First-principles data

* 3C-SiC [F-43m, cubic], Mg dopant on a C site, charge +4, Mg relaxed off the site, like an interstitial beside a vacancy, no free-carrier scattering, 1e20 defects/cm³, 300 K, relaxation-time approximation: PBEsol (partly with r2SCAN force constants) + T-matrix and Boltzmann transport (remark: the same calculation in r2SCAN missed its lab check on dopants that give free carriers; the defect's scattering is probably a little low; may not be converged in the phonon mesh; from a small supercell, whose images affect the defect strongly) phonon frequency at 50% thermal conductivity accumulation 1.8 THz, mean free path below which phonons carry 50% of the heat 2200 nm